With r²SCAN, we obtain for orthorhombic Fe$_5$Ir$_3$ (Cmmm) a density of 13.46 g/cm³, an energy above competing phases of 11 meV/atom, a cohesive energy of 5.76 eV/atom and a states at Fermi level of 0.30 per eV per atom.

Calculations on rhombohedral Ag$_4$Sb$_2$Sr (R-3m) with r2SCAN+rVV10 yield a density of 7.84 g/cm³, an energy above competing phases of 16 meV/atom, a cohesive energy of 3.24 eV/atom and a states at Fermi level of 0.13 per eV per atom.

With r2SCAN+rVV10, we obtain for monoclinic AgGeP$_3$Si (Cc) a density of 4.19 g/cm³, an energy above competing phases of 33 meV/atom and a cohesive energy of 3.86 eV/atom.

With r²SCAN, we obtain for monoclinic GeNa$_2$O$_4$Zn (Pc) a density of 3.89 g/cm³, an energy above competing phases of -20 meV/atom and a cohesive energy of 4.25 eV/atom.